protonolysis reaction SiCl(CH$_3$)$_3$(g) + PH$_3$(g) → CH$_3$Si(CH$_3$)$_2$PH$_2$(g) + HCl(g)
functional: ωB97M-V//ωB97X-D3(BJ)
remark: this method missed its lab check on activation energies
TS enthalpy at 298 K relative to separated reactants (singlet pathway, step 1 of 2): 135.3 kJ mol⁻¹

gas-phase insertion MoH2(EtCp)2 + SiH2 → MoH(EtCp)2(SiH3)
functional: ωB97M-V//ωB97X-D3(BJ)
remark: this method missed its lab check on activation energies
TS enthalpy at 298 K relative to separated reactants (singlet pathway, step 1 of 2): -96.8 kJ mol⁻¹

gas-phase ligand exchange NbCp(CO)4 + AlH3 → NbH(CO)4 + AlH2Cp
functional: PBE0-D3(BJ)//ωB97X-D3(BJ)
remark: not checked against measurements
TS enthalpy at 298 K relative to separated reactants (singlet pathway, step 1 of 2): 49.9 kJ mol⁻¹

gas-phase ligand exchange Ru(C2H5)Cp(CO)2 + SiH2I2 → RuCpI(CO)2 + SiH2ICH2CH3
functional: r2SCAN-D4//ωB97X-D3(BJ)
remark: not checked against measurements; DFT didn't confirm the whole path; part of the path wasn't followed, so the barrier may be higher
298 K enthalpy of the transition structure on the singlet PES relative to infinitely separated reactants: 147.1 kJ mol⁻¹

gas-phase ligand exchange Rh(C2H4)2(acac) + GeH4 → RhH(C2H4)2 + GeH3OC(CH3)(CHC(CH3)(O)), acac: acetylacetonate
functional: PW6B95-D3(BJ)//ωB97X-D3(BJ)
remark: not checked against measurements; a far lower saddle may exist
TS enthalpy at 298 K relative to separated reactants (singlet pathway, step 2 of 2): 130.7 kJ mol⁻¹

the gas-phase addition Nb((CH3)3CN)(N(CH3)2)3 + BCl3 → Nb(BCl2NC(CH3)3)(N(CH3)2)3Cl
functional: PBE0-D3(BJ)//ωB97X-D3(BJ)
remark: not checked against measurements
TS enthalpy at 298 K relative to separated reactants (singlet pathway, step 1 of 2): -5.5 kJ mol⁻¹

gas-phase oxidative addition Ru(CH3)Cp(CO) + CH4 → RuH(CH3)2Cp(CO)
functional: PW6B95-D3(BJ)//ωB97X-D3(BJ)
remark: the same calculation in ωB97M-V missed its lab check on activation energies; one step's saddle wasn't found in DFT
TS enthalpy at 298 K relative to separated reactants (singlet pathway, step 2 of 2): 21.1 kJ mol⁻¹

the gas-phase reaction Hf(MeCp)2(CH3)2 + HOSiH2OSiH2OH → Hf(OSiH2OSiH2OH)(MeCp)2(CH3) + CH4, path: direct proton transfer from the second OH; second reactant: a molecular model of a pair of neighbouring silanols; surface modeled: silica
functional: r2SCAN-D4//ωB97X-D3(BJ)
remark: not checked against measurements
TS enthalpy at 298 K relative to separated reactants (singlet pathway, step 1 of 2): 3.4 kJ mol⁻¹

gas-phase oxidative addition TaHCp2 + GeH4 → TaH2(GeH3)Cp2
functional: ωB97M-V//ωB97X-D3(BJ)
remark: this method missed its lab check on activation energies; DFT didn't confirm the whole path; strong spin-orbit coupling is left out
enthalpy of the transition state at 298 K relative to the separated reactants for step 1 of 2 on the triplet pathway: 93.0 kJ mol⁻¹

the gas-phase insertion RuCl2(CO)3 + SiF2 → Ru(SiClF2)Cl(CO)3
functional: PW6B95-D3(BJ)//ωB97X-D3(BJ) (ωB97X-V for some structures)
remark: the same calculation in ωB97M-V missed its lab check on activation energies; part of the path wasn't followed, so the barrier may be higher
TS enthalpy at 298 K relative to separated reactants (singlet pathway, step 2 of 2): -223.5 kJ mol⁻¹

gas-phase ligand exchange MoH2(EtCp)2 + AlH3 → MoH3(EtCp) + AlH2(EtCp)
functional: PBE0-D3(BJ)//ωB97X-D3(BJ)
remark: not checked against measurements
TS enthalpy at 298 K relative to separated reactants (singlet pathway, step 2 of 2): -0.3 kJ mol⁻¹

gas-phase ligand exchange via proton transfer HfI4 + (CH3)2NNH2 → Hf(CH3N(CH3)NH)I3 + HI
functional: PW6B95-D3(BJ)//ωB97X-D3(BJ)
remark: the same calculation in ωB97M-V missed its lab check on activation energies
TS enthalpy at 298 K relative to separated reactants (singlet pathway, step 2 of 2): -4.7 kJ mol⁻¹

gas-phase ligand exchange NiH(tmeda)Cl + AlH3 → NiH2(tmeda) + AlH2Cl, tmeda: tetramethylethylenediamine
functional: r2SCAN-D4//ωB97X-D3(BJ)
remark: not checked against measurements; a ground state's spin is unsure
TS enthalpy at 298 K relative to separated reactants (singlet pathway, step 2 of 2): -164.5 kJ mol⁻¹

vapor-phase conversion of NbBr$_5$ and BCl$_3$ into NbBr$_4$Cl and BBrCl$_2$ by exchange of ligands
functional: ωB97M-V//ωB97X-D3(BJ)
remark: not checked against measurements
TS enthalpy at 298 K relative to separated reactants (singlet pathway, step 1 of 2): 4.4 kJ mol⁻¹

vapor-phase conversion of Co(CH$_2$CHCH$_2$)(CO)$_3$ and Al(C$_2$H$_5$)$_3$ into Co(C$_2$H$_5$)(CO)$_3$ and Al(CH$_2$CHCH$_2$)(C$_2$H$_5$)$_2$ by exchange of ligands
functional: PBE0-D3(BJ)//ωB97X-D3(BJ)
remark: not checked against measurements; a lower saddle may exist
TS enthalpy at 298 K relative to separated reactants (singlet pathway, step 2 of 2): 48.7 kJ mol⁻¹

bimolecular oxidative-addition reaction between Ru(CO)$_3$(g) and GeH$_4$(g) producing RuH(GeH$_3$)(CO)$_3$(g)
functional: PBE0-D3(BJ)//ωB97X-D3(BJ)
remark: the same calculation in ωB97M-V missed its lab check on activation energies
TS enthalpy at 298 K relative to separated reactants (singlet pathway, step 2 of 2): -123.7 kJ mol⁻¹

vapor-phase conversion of MoOCl$_4$ and In(CH$_3$)$_3$ into MoO(CH$_3$)Cl$_3$ and In(CH$_3$)$_2$Cl by exchange of ligands
functional: PW6B95-D3(BJ)//ωB97X-D3(BJ)
remark: not checked against measurements; part of the path wasn't followed, so the barrier may be higher
298 K enthalpy of the transition structure on the singlet PES relative to infinitely separated reactants: -22.1 kJ mol⁻¹

vapor-phase conversion of BBr$_3$ and AlI$_3$ into BBr$_2$I and AlBrI$_2$ by exchange of ligands
functional: r2SCAN-D4//ωB97X-D3(BJ)
remark: not checked against measurements
TS enthalpy at 298 K relative to separated reactants (singlet pathway, step 2 of 2): -12.0 kJ mol⁻¹